- CaLaRu2Sn2 in P4mm, +1.5% biaxial strain in the (001) plane: r2SCAN lowest optical phonon at the zone centre (negative if imaginary) 77.48 cm⁻¹
- NaLiSeO4 in I-4: PBEsol+D3 lowest optical phonon at the zone centre (negative if imaginary) 112.7 cm⁻¹